{"compound": "ScIn₂GaO₆", "space_group": "R3", "method": "PBEsol", "elastic stiffness c13 [GPa]": 123.6, "elastic stiffness c33 [GPa]": 244.8, "elastic stiffness c44 [GPa]": 68.67, "ν_VRH": 0.328, "polycrystalline P-wave velocity [km s⁻¹]": 6.672, "speed of sound (shear waves, polycrystal) [km s⁻¹]": 3.373}